DFT results

| crystal | symmetry | case | lab value | method | result |
|---|---|---|---|---|---|
| Ti2Zn | R-3m, no. 166 | NM calculation | - | HSE06+D3 | density 5.71 g/cc |
| LiCoAsO4 | Pc, no. 7 | - | - | PBE | net magnetic moment μ 0.43 μB/atom |
| Ba2Cu3O4Cl2 | I4/mmm, no. 139 | - | - | HSE06 | calculated minimum vertical gap between the valence and conduction bands 3.22 eV; density 4.64 g/cc |
| BaZn3SnN4 | Cm, no. 8 | - | - | r2SCAN | density 6.65 g/cc; cohesive energy of the solid 3.46 eV/atom |
| Pa3ZrS4 | Pm-3m, no. 221 | - | - | r2SCAN | density 9.42 g/cc; ΔE vs. competing phases 37 meV/atom; cohesive energy of the solid 6.31 eV/atom; DOS at the Fermi level 1.02 per eV per atom |
| Ni3Se4O10Cl2 | C2/m, no. 12 | - | - | r2SCAN | highest magnetic moment on any atom 1.64 μ_B; magnetic polarization J 0.08 T; FM stabilisation energy against the most favourable competing order -5 meV per magnetic atom |
| Sr2NbHO3 | Immm, no. 71 | - | - | r2SCAN linear response, mean field | linear-response MFA antiferromagnetic transition temperature T_N 735 K |
| As8S14 | P-1, no. 2 | - | - | r2SCAN+D4 | density 2.81 g/cc; ΔE vs. competing phases 132 meV/atom |
| PdS2 | C2/m, no. 12 | - | - | r2SCAN+rVV10 | net magnetic moment μ 0.00 μB/atom |
| ordered KI0.8Br0.2 | R-3m, no. 166 | - | - | the RPA on the volume (on PBEsol's orbitals) | volume in the random-phase approximation 41.61 Å³/atom |
| NiSO4 | Cmcm, no. 63 | - | density = 4.01 g/cm³ (orthorhombic, 298 K) | r2SCAN | density 4.03 g/cc; cohesive energy of the solid 4.57 eV/atom |
| MoReOsAl | F-43m, no. 216 | - | - | r2SCAN | formation energy from the elements -0.19 eV/atom |